DFT results

At the r²SCAN shifted to the HSE06 gap level, ordered PtSe$_{0.5}$S$_{0.5}$ in P$\bar{4}$m2, #115 shows an ordinary refractive index at 589 nm of 3.55 and a n$_{c}$(589 nm) of 4.70. At the r²SCAN+rVV10 shifted to the HSE06 gap level, C$_{7}$H$_{9}$FO$_{3}$ in P2$_{1}$2$_{1}$2$_{1}$, #19 shows an a-axis refractive index at 589 nm of 1.54, a real part of the refractive index for E ∥ b at 589 nm of 1.58 and a n$_{c}$(589 nm) of 1.81. According to r²SCAN+rVV10 shifted to the HSE06 gap, ruthenium tetroxide in C2/c, #15 has a n(589 nm) for E ⊥ bc of 2.48, a real part of the refractive index for E ∥ b at 589 nm of 2.49 and a n$_{c}$(589 nm) of 2.50. At the r²SCAN shifted to the HSE06 gap level, In$_{3}$CsO$_{5}$ in Pnma, #62 shows an a-axis refractive index at 589 nm of 1.97, a real part of the refractive index for E ∥ b at 589 nm of 2.02 and a n$_{c}$(589 nm) of 2.00. At the r²SCAN shifted to the HSE06 gap level, ordered Cs$_{1.5}$K$_{0.5}$TcO$_{4}$ in C2/m, #12 shows a refractive index for 589 nm light polarised at an angle of 7° to the a-axis of 1.38, a real part of the refractive index for E ∥ b at 589 nm of 1.65 and a refractive index (589 nm, nearly ⊥ ab plane) of 1.71. At the r²SCAN+rVV10 shifted to the HSE06 gap level, AgYTe$_{2}$ in R$\bar{3}$m, #166 shows an ordinary refractive index at 589 nm of 2.80 and a n$_{c}$(589 nm) of 3.02. At the r²SCAN+rVV10 shifted to the HSE06 gap level, C$_{10}$H$_{24}$Cl$_{3}$CuN in P$\bar{1}$, #2 shows a refractive index for 589 nm light polarised at an angle of 20° to the a-axis of 1.60, a refractive index n for 589 nm light polarised at 37° to the c axis of 1.69 and a refractive index at 589 nm in a direction 50° from the b axis of 1.74. At the r²SCAN shifted to the HSE06 gap level, TiSi$_{2}$O$_{6}$ in C2/c, #15 shows a refractive index n for 589 nm light polarised at 4° to the c axis of 1.78, a real part of the refractive index for E ∥ b at 589 nm of 1.84 and a refractive index n for 589 nm light polarised nearly normal to the b–c plane of 1.88.